Simulation summary

Crystal & Symmetry & Case & Method & Remark & Result \\
\hline
amorphous Si3N4 with 4.3 NH2 and 4.3 NH per nm² & - & reaction Ru(tmm)(CO)3 → Ru(tmm)(CO)2* + CO (Ru(tmm)(CO)3 = tricarbonyl(trimethylenemethane)ruthenium) at a full inhibitor layer of acetic acid (bound by AcOH + NH2* → C2H3O2* + NH3; 4.3 per nm²), less one molecule per cell,, 1.16 nm² cell & r2SCAN+rVV10 & not checked against measurements; its edge-sharing tetrahedra may be unusually reactive; one patch of a glass that a learned potential made; the slab has a lower form & TS energy relative to separated reactants 1.01 eV; surface reaction barrier starting from the adsorbed state 1.71 eV; shift of the transition-state energy by the inhibitor, inhibited less uninhibited surface, each at its best site 0.10 eV; ΔE, separated reactants → adsorbed products 0.58 eV; reaction energy including product desorption, relative to the separated reactants 0.76 eV \\
elementary step CCCCC(ads) → CCCC(ads) + C(ads) on tetragonal MoSi$_2$(112) with Si termination & - & - & rev-vdW-DF2 & not checked against measurements; the surface itself rearranges & reaction energy E$_{rxn}$, non-interacting separate adsorbates 0.89 eV \\
rutile TiO$_2$ supercell (24 formula units) containing 1 oxygen vacancy and 2 Al substituting for Ti & - & lowest in energy of the arrangements tried, relaxed to σ$_{ij}$ = 0, Cm space group, indexed on the ideal rutile cell with a ≤ b & DFT-PBEsol & not checked against measurements; functionals disagree on whether it's polar; the cell is polar, so this may be a frozen ferroelectric's response; undoped rutile TiO2 comes out much too soft; includes local shifts around the defects & formal-charge ionic polarization 3.0 μC/cm2 \\
isolated neutral F–Au atom pair & - & lowest-energy electronic state found & scalar-relativistic r2SCAN & - & highest occupied molecular orbital energy at a separation of 1.2 Å -5.41 eV; highest occupied molecular orbital energy at a separation of 1.3 Å -5.95 eV; highest occupied molecular orbital energy at a separation of 1.4 Å -6.41 eV; highest occupied molecular orbital energy at a separation of 1.5 Å -6.77 eV; highest occupied molecular orbital energy at a separation of 1.6 Å -7.02 eV; highest occupied molecular orbital energy at a separation of 1.8 Å -7.23 eV \\
SiO$_2$/Si(110) interface & - & Si atom (bonded to 4 Si at 2.36 to 2.64 Å; 2.1 Å from the defect's centre; 6.9 Å into the Si from the interface) at a Si vacancy (charge -2; 6.7 Å into the Si from the interface) in a stack & DFT-HSE06 & one small model of the interface & silicon partial atomic charge (IAO scheme, ground state) -0.11 e \\
amorphous InGaZnO4 (cooled at 270 K/ps) & - & In atom (with a share of the trapped electrons; neighbours O at 2.08, 2.13, 2.21 and 2.30 Å; nearest metal Zn at 2.96 Å; 1.92 Å from the defect) at an O vacancy (charge 0; the missing O was bonded to 2 In and 2 Zn; nearest metals Zn at 1.7 Å, In at 1.9 Å, In at 2.1 Å, Zn at 2.6 Å and Zn at 3.2 Å) & DFT-r2SCAN & a learned potential made the glass & sphere-projected s population difference for the same atom (defective minus defect-free) 0.08 \\
surface reaction Ni(CH$_2$CHCH$_2$)$_2$(ads) + H(ads) → Ni(CH$_2$CHCH$_2$)(ads) + CH$_3$CHCH$_2$(ads) on Ni(111) & - & - & rev-vdW-DF2 & this method puts whole depositions too far uphill & reaction energy E$_{rxn}$, non-interacting separate adsorbates 0.09 eV \\
vapor-phase elimination of atomic O from ReO$_2$(NH$_2$) to give ReO(NH$_2$) & - & - & PBE0-D3(BJ)//ωB97X-D3(BJ) & not checked against measurements & bond dissociation energy (BDE) at 0 K 7.09 eV \\
the gas-phase ligand exchange ZrF4 + Al(CH3)3 → Zr(CH3)F3 + Al(CH3)2F & - & - & collision-limit rate theory on ωB97M-V//ωB97X-D3(BJ) & not checked against measurements; no saddle was found, and the real rate may be far lower; the pair may be trapped as a complex & upper bound on log₁₀(k$_∞$/k$_{coll}$) at 100 °C -1.1; upper bound on log₁₀(k$_∞$/k$_{coll}$) at 200 °C -0.7; upper bound on log₁₀(k$_∞$/k$_{coll}$) at 300 °C -0.4; upper bound on log₁₀(k$_∞$/k$_{coll}$) at 400 °C -0.3 \\
hydroxylated wurtzite ZnO(0001) surface with 5.6 OH per nm² in bridge sites & - & C atom (in C2H5O3Zn; bonded to 3 H and C) of the adsorbed product of the step O-ZnEt* + O3 → O-Zn(OOOEt)* (earlier: ZnEt2 binds at O-H and loses Et as C2H6), adsorbed at a surface density of 0.92 × 10¹⁴ per cm² & r2SCAN on r2SCAN+rVV10 geometries & the slab has an unscreened polarization field; the product may have lower forms & Bader effective charge of carbon in the ground state 0.02 e; Bader charge of C with the core hole (hole charge included) -1.12 e; Bader electrons gained by the adsorbate upon core-hole creation (overestimates the charge transfer) 0.11 \\
MgF$_2$ surface with (110) orientation & - & reaction Mg* + DME(g) → Mg(DME)* (DME = 1,2-dimethoxyethane) at a top Mg atom (originally bonded to 5 F), 1.58 nm² supercell & r2SCAN+rVV10 & not checked against measurements & reaction energy ΔE for taking up the ligand -2.12 eV \\
CHCCCHCHC(ads) → CCHCHC(ads) + CHC(ads) on O-covered Ir(211), initial O coverage 5.5 atoms nm⁻² & - & supercell area of 1.09 nm² & RPBE//rev-vdW-DF2 & not checked against measurements & reaction energy E$_{rxn}$, non-interacting separate adsorbates -0.66 eV \\
bare TiN(100) & - & reaction SiMe3(NHSiMe3) → C6H18NSi2* + H* (by C-H scission, with the H going to the surface's N; SiMe3(NHSiMe3) = hexamethyldisilazane), 1.16 nm² cell & r2SCAN+rVV10 & - & H–N separation at the saddle point for the bond that forms 1.25 Å; d$_{TS}$(C–H) of the bond cleaved in the reaction 1.52 Å; lower bound for the imaginary normal-mode frequency of the first-order saddle point 1197 cm^-1 \\
gaseous GaH2(OMe) & - & name: dihydrido(methoxo)gallium & ωB97X-D3(BJ) & - & Hirshfeld charge of the gallium atom 0.49 e; Hirshfeld partial charge of each terminal H ligand at the Ga center -0.12 e; net Hirshfeld charge on the methoxide ligand -0.27 e \\
gas-phase dissociative electron attachment e⁻ + As(SiMe3)Cl2 → AsCl2⁻ + SiMe3 & - & - & ωB97M-V//ωB97X-D3(BJ) & not checked against measurements; a ground state's spin is unsure & reaction threshold energy from thermochemistry at 0 K 1.04 eV \\
perovskite SrTiO3 with 3 Ba for Sr in 4 formula units & - & lowest arrangement found, (110) film clamped to the lattice of SrRuO3, space group Pmm2, pseudocubic axes a ≤ b, single domain at 0 K and fixed strain & DFT (LDA) & the same calculation in r2SCAN+rVV10 missed its lab check; for one orientation of the dopants; the cell is polar, so this may be a frozen ferroelectric's response; omits the quantum motion that keeps real SrTiO3 non-polar & mean static relative permittivity 121; static out-of-plane permittivity 89.5; static dielectric constant ε$_0$ in the a direction 100; static permittivity in the b direction 100; static k value in the c direction 163 \\
isolated neutral Lu–Hf atom pair & - & unrestricted formalism, lowest electronic state obtained & scalar-relativistic r2SCAN & - & ⟨S**2⟩ at r = 1.5 Å 3.78; ⟨S**2⟩ at r = 1.6 Å 3.79; ⟨S**2⟩ at r = 1.8 Å 0.77; ⟨S**2⟩ at r = 2 Å 0.76; ⟨S**2⟩ at r = 2.2 Å 0.87; ⟨S**2⟩ at r = 2.4 Å 8.77 \\
gaseous SnMe2(NEt2) & - & name: (diethylamido)dimethyltin & ωB97M-V//ωB97X-D3(BJ) & not checked against measurements & adiabatic ionization energy 5.91 eV \\
gas-phase dissociation Ni(CO)2(thf) → Ni(CO)2 + THF & - & thf: tetrahydrofuran & B2GP-PLYP-D3(BJ)//ωB97X-D3(BJ) & not checked against measurements & bond dissociation energy (BDE) at 0 K 1.13 eV \\
reaction 58 TiAl(s) + Ti(CH3CH(CH3)O)4(g) → 29 TiAl2(s) + 14 TiH2(s) + 12 TiC(s) + 4 TiO(s) & - & - & rev-vdW-DF2 & this method missed its lab check, putting depositions too far uphill & E$_{elec}$(products) − E$_{elec}$(reactants) -39.35 eV; reaction free energy at 200 °C with each gas at 1 bar -37.63 eV; reaction free energy at 300 °C with each gas at 1 bar -36.77 eV; reaction free energy at 400 °C with each gas at 1 bar -35.95 eV \\
amorphous In-Ga-Zn-O (In:Ga:Zn = 2:1:3) & - & In atom (neighbours O at 2.13, 2.13, 2.20, 2.20 and 2.58 Å; H at 1.88 Å; nearest metal In at 3.16 Å; 1.88 Å from the defect) at an O vacancy holding two H (charge 0; as two H on metals; the missing O was bonded to 1 In and 2 Zn; nearest metals Zn at 2.2 Å, In at 2.2 Å, Zn at 2.4 Å, In at 2.9 Å and Zn at 3.2 Å) & HSE06 ΔSCF on r2SCAN geometries & not checked against measurements; a learned potential made the glass & core-electron binding energy shift ΔCEBE of In 3d from the In mean in the defect-free film 0.14 eV \\
gas-phase reaction ZrCp2Cl2 + NH3 → ZrCpCl2(NH2) + CpH & - & - & CCSD(T)//PBE0-D3(BJ) & not checked against measurements & enthalpy change of the reaction at 298 K 88.0 kJ/mol \\
a-Al$_2$O$_3$ slab with 7.2 surface OH per nm² & - & tetrakis(dimethylamido)hafnium adsorbed on a full inhibitor layer of acetic acid (bound by AcOH + OH* → C2H3O2* + H2O; 5.4 per nm²), surface cell area 1.11 nm² & transition-state theory on r2SCAN+rVV10 & not checked against measurements; one patch of a glass that a learned potential made; the reference layer relaxed to a lower form; the slab has a lower form; with estimated vibrations & log10 of the molecular desorption rate constant in s⁻¹ at 150 °C 11.6 \\
reaction MoSCl(g) + e⁻ → MoCl(g) + S⁻(g) & - & - & B2GP-PLYP-D3(BJ)//ωB97X-D3(BJ) & not checked against measurements & reaction threshold energy from thermochemistry at 0 K 2.49 eV \\
O vacancy with added 2 H near the interface of amorphous HfO2 on monolayer WSe2 & - & at a depth of 2.0 Å in amorphous HfO$_2$ from interface 1 & r2SCAN+rVV10 & one site in one model; the defect moves or rebonds away from this site; includes a wider rearrangement of the stack; a lower structure may be missing; the passivant doesn't stay bonded at the defect; a nearby site is lower; a lower state of another sort isn't counted; an unsure charge correction; not checked against measurements & binding energy (positive if bound) relative to 2 free H atoms (Fermi level at the VBM of monolayer WSe2) 5.86 eV \\
isolated neutral Sn–La atom pair & - & head-on impact, CM-frame energies, lowest electronic state obtained & scalar-relativistic MP2 & not checked against measurements; less sure, as one determinant describes the pair poorly & apsis of the collision at 1 eV 2.194 Å; apsis of the collision at 3 eV 2.086 Å; apsis of the collision at 10 eV 1.875 Å; apsis of the collision at 30 eV 1.615 Å \\
reaction Al(CH3CH(CH2)CH3)2(EtCp)* → Al(CH3CH(CH2)CH3)2* + (EtCp)* on Al/Co-terminated CoAl(110) & - & - & optB88-vdW//rev-vdW-DF2 & this method puts whole depositions too far uphill; the program warned about an electronic state & reaction energy E$_{rxn}$, non-interacting separate adsorbates -0.31 eV \\
1T-hafnium disulfide & - & aluminum-for-hafnium substitution, μ$_i$ = μ$_i$(pure element) for every species & r2SCAN+rVV10 with HSE06 band edges & not checked against measurements & defect formation enthalpy with the Fermi energy at midgap 2.89 eV; favoured charge state with the Fermi energy at the middle of the band gap -1 e \\
reaction Mo(C2H5)Cp2Cl* → MoCp2Cl* + C2H5* on Mo(110) & - & - & rev-vdW-DF2 & this method missed its lab check; a lower path, on which other bonds change too, may exist & activation energy from the adsorbed reactant 0.84 eV \\
AlN(10$\bar{1}$0) passivated with one NH$_2$ group on every outermost Al and one H atom on every outermost N & - & band of the C-C stretch of CH3 bonded to C (mixed with the rock of CH3 bonded to C; one mode per cell) at the reacting site after the step N-H* + Hf(NEtMe)4 → N-Hf(NEtMe)3* + HNEtMe, 0.9 nm² surface cell & rev-vdW-DF2 & not checked against measurements; the product may have lower forms & I$_{IR}$ per cell (E ⊥ surface) 0.0 km/mol \\
cubic RhAl (rhodium aluminide) & Pm$\bar{3}$m, #221 & isolated 1.47 nm thick (110) slab, 7-monolayer film, J ∥ [1$\bar{1}$0], 300 K & RPBE on rescaled r2SCAN geometries & not checked against measurements & ballistic conductance divided by width (G$_b$/W) 6.68 G₀/nm; ballistic electrical conductance divided by cross-section area 0.347 ×10¹⁵ S/m²; specific ballistic conductance (G/A) divided by its bulk value 0.826; σ/σ$_{bulk}$ in the constant relaxation time approximation with τ = τ$_{bulk}$ 0.777 \\
polar orthorhombic (Pca21) Hf0.5Zr0.5O2 with La on 3.12% of the cation sites, Ga on 3.12% of the cation sites and compensating vacancies on 1.56% of the O sites & - & stress-free, one quasi-random Hf15Zr15LaGaO63 cell, single domain, axis 1 the long one and 3 along the polarization as counted from fluorite & DFT (LDA) & not checked against measurements & piezoelectric stress coefficient e$_{33}$ -1.87 C/m2; piezoelectric stress coefficient e$_{31}$ -1.19 C/m2; piezoelectric stress coefficient e$_{32}$ -1.67 C/m2; piezoelectric stress coefficient e$_{15}$ -0.13 C/m2; piezoelectric stress coefficient e$_{24}$ 0.57 C/m2 \\